Calculated properties

## AlGeS (space group R-3m)
r²SCAN+rVV10 results
Al-projected mean phonon frequency: 293 1/cm
Ge-projected mean phonon frequency: 203 1/cm
S-projected mean phonon frequency: 236 1/cm

## half-Heusler TaRhSn
r2SCAN results
Ta-projected mean phonon frequency: 136 1/cm
Rh-projected mean phonon frequency: 190 1/cm
Sn-projected mean phonon frequency: 159 1/cm

## Sr2LuIrO6 (space group P21/c)
r2SCAN results
arithmetic mean of the phonon frequencies: 293 1/cm
first-moment Debye temperature: 562 K
largest gap in the vibrational density of states (VDOS): 101 1/cm
ZPVE: 54.5 meV atom⁻¹
constant-volume specific heat capacity at 298 K: 0.322 J g⁻¹ K⁻¹

## Dy2Ti2O7 (space group Fd-3m)
r2SCAN results
Dy-projected mean phonon frequency: 109 1/cm
Ti-projected mean phonon frequency: 276 1/cm
O-projected mean phonon frequency: 424 1/cm

## WTeO6 (space group R-3)
r2SCAN results
W-projected mean phonon frequency: 202 1/cm
Te-projected mean phonon frequency: 263 1/cm
O-projected mean phonon frequency: 468 1/cm

## CrV2MoO6 (space group R3)
r²SCAN+U results
Cr-projected mean phonon frequency: 308 1/cm
V-projected mean phonon frequency: 283 1/cm
Mo-projected mean phonon frequency: 224 1/cm
O-projected mean phonon frequency: 459 1/cm

## LaPdIn2 (space group Cmcm)
r2SCAN results
La-projected mean phonon frequency: 94 1/cm
Pd-projected mean phonon frequency: 103 1/cm
In-projected mean phonon frequency: 105 1/cm

## L12 MnNi3 (space group Pm-3m)
r2SCAN results
Mn-projected mean phonon frequency: 224 1/cm
Ni-projected mean phonon frequency: 209 1/cm

## γ-CuMoO4 (space group P-1)
r2SCAN results
Cu-projected mean phonon frequency: 201 1/cm
Mo-projected mean phonon frequency: 279 1/cm
O-projected mean phonon frequency: 438 1/cm

## BaGd2PtO5 (space group P4/mbm)
r2SCAN results
Ba-projected mean phonon frequency: 96 1/cm
Gd-projected mean phonon frequency: 136 1/cm
Pt-projected mean phonon frequency: 158 1/cm
O-projected mean phonon frequency: 380 1/cm

## Al2CTe (space group I-42d)
r2SCAN results
Al-projected mean phonon frequency: 309 1/cm
C-projected mean phonon frequency: 582 1/cm
Te-projected mean phonon frequency: 124 1/cm

## Ag3Zr2F14 (space group P-1)
r2SCAN results
Ag-projected mean phonon frequency: 151 1/cm
Zr-projected mean phonon frequency: 243 1/cm
F-projected mean phonon frequency: 272 1/cm

## B2 ScRu
r2SCAN results
Sc-projected mean phonon frequency: 212 1/cm
Ru-projected mean phonon frequency: 138 1/cm

## BaSbBr (space group P2_1/m)
r²SCAN+rVV10 results
arithmetic mean of the phonon frequencies: 93 1/cm
first-moment Debye temperature: 179 K
largest gap in the vibrational density of states (VDOS): 0 1/cm
ZPVE: 17.4 meV atom⁻¹
constant-volume specific heat capacity at 298 K: 0.217 J g⁻¹ K⁻¹

## Bi2ScInO6 (space group R3)
r2SCAN results
Bi-projected mean phonon frequency: 99 1/cm
Sc-projected mean phonon frequency: 283 1/cm
In-projected mean phonon frequency: 177 1/cm
O-projected mean phonon frequency: 374 1/cm

## Li2CoCl4 (space group P2/m)
r²SCAN+U results
Li-projected mean phonon frequency: 235 1/cm
Co-projected mean phonon frequency: 157 1/cm
Cl-projected mean phonon frequency: 169 1/cm

## Mn3OF5 (space group C2/m)
r²SCAN+U results
Mn-projected mean phonon frequency: 226 1/cm
O-projected mean phonon frequency: 407 1/cm
F-projected mean phonon frequency: 266 1/cm

## Sc2Se3 (space group P21/m)
r²SCAN+rVV10 results
Sc-projected mean phonon frequency: 207 1/cm
Se-projected mean phonon frequency: 142 1/cm

## C11b Zr2Cu
r2SCAN results
Zr-projected mean phonon frequency: 151 1/cm
Cu-projected mean phonon frequency: 102 1/cm

## Sc5As4Te (space group Immm)
r2SCAN results
Sc-projected mean phonon frequency: 194 1/cm
As-projected mean phonon frequency: 166 1/cm
Te-projected mean phonon frequency: 124 1/cm

## diopside-type CaMgGe2O6
r2SCAN results
Ca-projected mean phonon frequency: 212 1/cm
Mg-projected mean phonon frequency: 323 1/cm
Ge-projected mean phonon frequency: 300 1/cm
O-projected mean phonon frequency: 471 1/cm

## Nd(OH)3 (space group P63/m)
r2SCAN results
Nd-projected mean phonon frequency: 142 1/cm
O-projected mean phonon frequency: 375 1/cm
H-projected mean phonon frequency: 1583 1/cm

## Ba3Mg2As4 (space group C2/m)
r²SCAN+rVV10 results
Ba-projected mean phonon frequency: 83 1/cm
Mg-projected mean phonon frequency: 234 1/cm
As-projected mean phonon frequency: 130 1/cm

## NiAl2Cl8 (space group C2/c)
r²SCAN+U+rVV10 results
Ni-projected mean phonon frequency: 163 1/cm
Al-projected mean phonon frequency: 361 1/cm
Cl-projected mean phonon frequency: 186 1/cm